Computed values

According to rev-vdW-DF2, CH-covered Mo(321) (1.11 nm² cell) (remark: the surface itself rearranges; at best metastable in rev-vdW-DF2) has an average formation energy per adsorbate at a coverage of 11.7 nm⁻², relative to gas-phase CH4 and H2 of 0.62 eV.
According to r²SCAN+rVV10//rev-vdW-DF2, an adlayer of atomic Cl on Mo/Si-terminated tetragonal MoSi2(110) (1.25 nm² cell) (remark: not checked against measurements) has an E_form per adsorbate (mean, 0.8 nm⁻², Cl2(g) reference) of -2.44 eV, an E_form per adsorbate (mean, 3.2 nm⁻², Cl2(g) reference) of -2.28 eV, an E_form per adsorbate (mean, 5.6 nm⁻², Cl2(g) reference) of -2.17 eV, an E_form per adsorbate (mean, 7.2 nm⁻², Cl2(g) reference) of -2.05 eV, an E_form per adsorbate (mean, 8.8 nm⁻², Cl2(g) reference) of -1.95 eV and an E_form per adsorbate (mean, 9.6 nm⁻², Cl2(g) reference) of -1.90 eV.
At the rev-vdW-DF2 level, an adlayer of SiH3 on Si-terminated ZrSi2(021) (axes c < a < b) (0.92 nm² cell) (remark: not checked against measurements) shows an average formation energy per adsorbate at a coverage of 7.6 nm⁻², relative to gas-phase SiH4 and H2 of -0.47 eV.
According to optB88-vdW//rev-vdW-DF2, an adlayer of dmap on Ni/Si-terminated NiSi(111) (1.16 nm² cell, dmap: 1-dimethylamino-2-propoxide) (remark: not checked against measurements; may be far too high, as forms that rebuild the surface were set aside) has an adlayer formation energy per adsorbate at 5.2 nm⁻², from CH4(g), H2O(g), NH3(g) and H2(g) of 4.60 eV.
At the r²SCAN+rVV10//rev-vdW-DF2 level, atomic Al adsorbed on Al-terminated Al3Ta(110) (1.4 nm² cell) (remark: not checked against measurements) shows an E_form per adsorbate (mean, 0.7 nm⁻², μ_Al = bulk Al) of 0.34 eV and an E_form per adsorbate (mean, 17.2 nm⁻², μ_Al = bulk Al) of -0.01 eV.
At the optB88-vdW//rev-vdW-DF2 level, an adlayer of TiCp on Si/Ti-terminated C54-TiSi2(131) (axes a < b < c) (1.11 nm² cell) (remark: not checked against measurements; at best metastable in rev-vdW-DF2) shows a mean reaction energy per adsorbate for forming the adlayer from Ti(s), CH4(g) and H2(g), at 5.4 nm⁻² of 4.52 eV.
At the rev-vdW-DF2 level, OH-covered Rh(211) (1.07 nm² cell) (remark: at best metastable in rev-vdW-DF2) shows an average formation energy per adsorbate at a coverage of 9.4 nm⁻², relative to gas-phase H2O and H2 of -0.22 eV.
According to optB88-vdW//rev-vdW-DF2, an adlayer of SiCl on Si-terminated Mo3Si(110) (1.35 nm² cell) (remark: not checked against measurements) has an adlayer formation energy per adsorbate at 9.6 nm⁻², from SiH4(g), HCl(g) and H2(g) of -1.11 eV and an adlayer formation energy per adsorbate at 11.8 nm⁻², from SiH4(g), HCl(g) and H2(g) of -0.91 eV.
At the r²SCAN+rVV10//rev-vdW-DF2 level, an adlayer of Cp on Al/Sc-terminated Al3Sc(111) (1.16 nm² cell) (remark: not checked against measurements; at best metastable in rev-vdW-DF2; a forced packing, past saturation) shows an average formation energy per adsorbate at a coverage of 4.3 nm⁻², relative to gas-phase CH4 and H2 of 6.20 eV.
At the r²SCAN+rVV10//rev-vdW-DF2 level, an adlayer of atomic H on Al-terminated RuAl(100) (1.07 nm² cell) (remark: not checked against measurements) shows an E_form per adsorbate (mean, 0.9 nm⁻², H2(g) reference) of -0.10 eV, an E_form per adsorbate (mean, 13.0 nm⁻², H2(g) reference) of -0.27 eV, an E_form per adsorbate (mean, 16.7 nm⁻², H2(g) reference) of -0.27 eV, an E_form per adsorbate (mean, 20.5 nm⁻², H2(g) reference) of -0.28 eV, an E_form per adsorbate (mean, 22.3 nm⁻², H2(g) reference) of -0.25 eV and an E_form per adsorbate (mean, 23.3 nm⁻², H2(g) reference) of -0.23 eV.
According to rev-vdW-DF2, an adlayer of Al(CH3) on Al-terminated θ-CuAl2(001) (1.46 nm² cell) (remark: not checked against measurements; at best metastable in rev-vdW-DF2) has a mean reaction energy per adsorbate for forming the adlayer from Al(s), CH4(g) and H2(g), at 10.9 nm⁻² of 0.62 eV.
At the rev-vdW-DF2 level, an adlayer of RuCp on Ru(10-11) (1.59 nm² cell) (remark: not checked against measurements) shows a mean reaction energy per adsorbate for forming the adlayer from Ru(s), CH4(g) and H2(g), at 0.6 nm⁻² of 4.28 eV, a mean reaction energy per adsorbate for forming the adlayer from Ru(s), CH4(g) and H2(g), at 1.3 nm⁻² of 4.30 eV, a mean reaction energy per adsorbate for forming the adlayer from Ru(s), CH4(g) and H2(g), at 1.9 nm⁻² of 4.35 eV, a mean reaction energy per adsorbate for forming the adlayer from Ru(s), CH4(g) and H2(g), at 2.5 nm⁻² of 4.37 eV, a mean reaction energy per adsorbate for forming the adlayer from Ru(s), CH4(g) and H2(g), at 3.2 nm⁻² of 4.49 eV and a mean reaction energy per adsorbate for forming the adlayer from Ru(s), CH4(g) and H2(g), at 3.8 nm⁻² of 4.57 eV.
According to optB88-vdW//rev-vdW-DF2, N overlayer of adatoms on Si-terminated NbSi2(10-12) (1.53 nm² cell) (remark: not checked against measurements; the surface itself rearranges) has an E_form per adsorbate (mean, 2.0 nm⁻², N2(g) reference) of -1.26 eV, an E_form per adsorbate (mean, 3.9 nm⁻², N2(g) reference) of -1.17 eV, an E_form per adsorbate (mean, 5.9 nm⁻², N2(g) reference) of -1.09 eV and an E_form per adsorbate (mean, 11.7 nm⁻², N2(g) reference) of -0.89 eV.
At the optB88-vdW//rev-vdW-DF2 level, atomic chlorine on the Si-terminated (011) face of RhSi with the MnP structure (lattice axes b < a < c) (1.58 nm² cell) (remark: not checked against measurements) shows an E_form per adsorbate (mean, 0.6 nm⁻², Cl2(g) reference) of -2.27 eV, an E_form per adsorbate (mean, 2.5 nm⁻², Cl2(g) reference) of -2.25 eV, an E_form per adsorbate (mean, 3.8 nm⁻², Cl2(g) reference) of -2.22 eV, an E_form per adsorbate (mean, 5.1 nm⁻², Cl2(g) reference) of -2.21 eV, an E_form per adsorbate (mean, 6.3 nm⁻², Cl2(g) reference) of -2.06 eV and an E_form per adsorbate (mean, 7.6 nm⁻², Cl2(g) reference) of -1.98 eV.
At the optB88-vdW//rev-vdW-DF2 level, an adlayer of atomic I on Si-terminated tetragonal WSi2(112) (1.24 nm² cell) (remark: not checked against measurements) shows an E_form per adsorbate (mean, 0.8 nm⁻², I2(g) reference) of -1.66 eV, an E_form per adsorbate (mean, 1.6 nm⁻², I2(g) reference) of -1.66 eV, an E_form per adsorbate (mean, 3.2 nm⁻², I2(g) reference) of -1.62 eV and an E_form per adsorbate (mean, 4.8 nm⁻², I2(g) reference) of -1.59 eV.
At the r²SCAN+rVV10//rev-vdW-DF2 level, the CHC adlayer on the Si-terminated NiSi2(111) surface (1.15 nm² cell) (remark: not checked against measurements; the surface itself rearranges; at best metastable in rev-vdW-DF2; lies above a mixture of thinner and denser layers in rev-vdW-DF2) shows an average formation energy per adsorbate at a coverage of 11.3 nm⁻², relative to gas-phase CH4 and H2 of 4.26 eV.
At the rev-vdW-DF2 level, atomic I adlayer on Al/Rh-terminated RhAl(110) (1.01 nm² cell) (remark: not checked against measurements) shows an E_form per adsorbate (mean, 6.9 nm⁻², I2(g) reference) of -1.50 eV and an E_form per adsorbate (mean, 7.9 nm⁻², I2(g) reference) of -1.32 eV.
At the rev-vdW-DF2 level, an adlayer of Al(CH3) on Al-terminated Al3Ti(110) (1.4 nm² cell) (remark: not checked against measurements) shows a mean reaction energy per adsorbate for forming the adlayer from Al(s), CH4(g) and H2(g), at 0.7 nm⁻² of 0.01 eV, a mean reaction energy per adsorbate for forming the adlayer from Al(s), CH4(g) and H2(g), at 2.9 nm⁻² of 0.10 eV, a mean reaction energy per adsorbate for forming the adlayer from Al(s), CH4(g) and H2(g), at 4.3 nm⁻² of 0.13 eV, a mean reaction energy per adsorbate for forming the adlayer from Al(s), CH4(g) and H2(g), at 5.7 nm⁻² of 0.13 eV, a mean reaction energy per adsorbate for forming the adlayer from Al(s), CH4(g) and H2(g), at 8.6 nm⁻² of 0.23 eV and a mean reaction energy per adsorbate for forming the adlayer from Al(s), CH4(g) and H2(g), at 10.0 nm⁻² of 0.41 eV.
At the r²SCAN+rVV10//rev-vdW-DF2 level, an adlayer of atomic O on Si-terminated TiSi(210) (axes b < c < a) (0.97 nm² cell) (remark: not checked against measurements; may be too high, as it was run without spin) shows an E_form per adsorbate (mean, 1.0 nm⁻², O2(g) reference) of -4.12 eV, an E_form per adsorbate (mean, 4.1 nm⁻², O2(g) reference) of -4.08 eV, an E_form per adsorbate (mean, 6.2 nm⁻², O2(g) reference) of -4.04 eV and an E_form per adsorbate (mean, 8.2 nm⁻², O2(g) reference) of -4.00 eV.
According to rev-vdW-DF2, an adlayer of SiF on Si-terminated TaSi2(10-12) (1.53 nm² cell) (remark: not checked against measurements; the surface itself rearranges; at best metastable in rev-vdW-DF2) has an adlayer formation energy per adsorbate at 12.4 nm⁻², from HF(g), SiH4(g) and H2(g) of -1.23 eV.
At the RPBE//rev-vdW-DF2 level, an adlayer of CN on Ni-terminated δ-Ni2Si(100) (axes b < a < c) (1.05 nm² cell) (remark: not checked against measurements) shows an adlayer formation energy per adsorbate at 1.0 nm⁻², from CH4(g), NH3(g) and H2(g) of 2.44 eV, an adlayer formation energy per adsorbate at 1.9 nm⁻², from CH4(g), NH3(g) and H2(g) of 2.48 eV, an adlayer formation energy per adsorbate at 2.9 nm⁻², from CH4(g), NH3(g) and H2(g) of 2.74 eV, an adlayer formation energy per adsorbate at 3.8 nm⁻², from CH4(g), NH3(g) and H2(g) of 2.89 eV, an adlayer formation energy per adsorbate at 4.8 nm⁻², from CH4(g), NH3(g) and H2(g) of 2.96 eV and an adlayer formation energy per adsorbate at 5.7 nm⁻², from CH4(g), NH3(g) and H2(g) of 3.05 eV.
At the r²SCAN+rVV10//rev-vdW-DF2 level, a layer of adsorbed acetylacetonate ligands on the Co/Si-terminated CoSi2(110) surface (1.21 nm² cell, acac: acetylacetonate) (remark: not checked against measurements; the surface itself rearranges; at best metastable in rev-vdW-DF2; a forced packing, past saturation) shows an adlayer formation energy per adsorbate at 5.8 nm⁻², from CH4(g), H2O(g) and H2(g) of 6.03 eV.
According to rev-vdW-DF2, CN-covered W(110) (1.14 nm² cell) has an adlayer formation energy per adsorbate at 6.1 nm⁻², from CH4(g), NH3(g) and H2(g) of 0.59 eV and an adlayer formation energy per adsorbate at 7.0 nm⁻², from CH4(g), NH3(g) and H2(g) of 0.65 eV.
According to rev-vdW-DF2, SiH-covered Ir(211) (1.09 nm² cell) (remark: at best metastable in rev-vdW-DF2; a forced packing, past saturation) has an average formation energy per adsorbate at a coverage of 16.4 nm⁻², relative to gas-phase SiH4 and H2 of -1.10 eV.
At the rev-vdW-DF2 level, an adlayer of NiCp on Al/Ni-terminated NiAl(110) (1.64 nm² cell) (remark: not checked against measurements) shows a mean reaction energy per adsorbate for forming the adlayer from Ni(s), CH4(g) and H2(g), at 4.3 nm⁻² of 5.49 eV.
According to rev-vdW-DF2, an adlayer of Cp on Ni(111) (0.85 nm² cell) (remark: not checked against measurements) has an average formation energy per adsorbate at a coverage of 1.2 nm⁻², relative to gas-phase CH4 and H2 of 4.16 eV, an average formation energy per adsorbate at a coverage of 2.4 nm⁻², relative to gas-phase CH4 and H2 of 4.37 eV and an average formation energy per adsorbate at a coverage of 3.5 nm⁻², relative to gas-phase CH4 and H2 of 4.58 eV.
According to rev-vdW-DF2, an adlayer of TiCp on Al-terminated γ-TiAl(110) (1.83 nm² cell) (remark: not checked against measurements; the program warned about an electronic state) has a mean reaction energy per adsorbate for forming the adlayer from Ti(s), CH4(g) and H2(g), at 4.4 nm⁻² of 4.33 eV.
At the rev-vdW-DF2 level, a NH2 adsorbate layer on Si-terminated PtSi(011), indexed with b < a < c (1.58 nm² cell) (remark: not checked against measurements) shows an average formation energy per adsorbate at a coverage of 0.6 nm⁻², relative to gas-phase NH3 and H2 of -1.15 eV, an average formation energy per adsorbate at a coverage of 2.5 nm⁻², relative to gas-phase NH3 and H2 of -1.16 eV and an average formation energy per adsorbate at a coverage of 5.1 nm⁻², relative to gas-phase NH3 and H2 of -1.17 eV.
According to r²SCAN+rVV10//rev-vdW-DF2, an overlayer of Cl atoms on β-Mo2N(001) (mixed Mo/N termination) (1.08 nm² cell) (remark: not checked against measurements; a forced packing, past saturation) has an E_form per adsorbate (mean, 12.0 nm⁻², Cl2(g) reference) of -2.01 eV.
At the rev-vdW-DF2 level, I overlayer of adatoms on Si-terminated Mo5Si3(110) (1.01 nm² cell) (remark: not checked against measurements) shows an E_form per adsorbate (mean, 7.0 nm⁻², I2(g) reference) of -1.47 eV, an E_form per adsorbate (mean, 8.0 nm⁻², I2(g) reference) of -1.28 eV and an E_form per adsorbate (mean, 9.0 nm⁻², I2(g) reference) of -1.02 eV.